{"formula": "O vacancy plus H close to the interface between orthorhombic-phase Hf0.5Zr0.5O2(100) and amorphous SiO2", "case": "1.8 Å beyond interface 1, inside orthorhombic Hf0.5Zr0.5O2", "xc": "DFT-r2SCAN", "remark": "one site in one model; not checked against measurements", "energy gain on capture of a free H atom (positive if bound) without change of the charge state +1 [eV]": 3.70, "energy gain on capture of a free H atom (positive if bound) without change of the charge state 0 [eV]": 2.85, "energy gain on capture of a free H atom (positive if bound) without change of the charge state -1 [eV]": 3.62, "binding energy (positive if bound) relative to a free H atom (Fermi level at the CBM of orthorhombic Hf0.5Zr0.5O2) [eV]": 3.40}
{"formula": "B on Si's site with added H near the interface of pseudomorphic Si0.75Ge0.25 on Si(001)", "case": "located in Si, interface 1 at a distance of 0.7 Å", "xc": "DFT-HSE06", "remark": "one site in one model; not checked against measurements", "hydrogen binding energy referenced to the free atom (Fermi energy at the Si0.75Ge0.25 valence-band maximum, positive if favourable) [eV]": 2.02, "H removal energy referenced to the free atom at EF = (Ec + Ev)/2 of Si0.75Ge0.25 (positive if bound) [eV]": 1.56, "E_bind(H) (isolated-atom reference, exothermic positive, EF = E_CBM of Si0.75Ge0.25) [eV]": 1.10}
{"formula": "C replacing O, plus added H, near the interface of an amorphous Al2O3 layer on amorphous InGaZnO4", "case": "2.8 angstroms inside the InGaZnO4 (amorphous) from interface 1", "xc": "HISS", "remark": "one site in one model; includes a wider rearrangement of the stack; an unsure charge correction; its depth differs with its charge; not checked against measurements", "energy gain on capture of a free H atom (positive if bound) without change of the charge state +4 [eV]": 1.25}
{"formula": "hydrogen–oxygen-vacancy complex in the vicinity of the Si(001)–HfO2 interface", "case": "6.5 Å from the upper (001) face of Si, interface 1, into amorphous HfO2", "xc": "HISS", "remark": "one site in one model; not checked against measurements", "energy gain on capture of a free H atom (positive if bound) without change of the charge state +1 [eV]": 3.77, "energy required to remove H as a free atom with EF at the bottom of the Si conduction band [eV]": 3.77}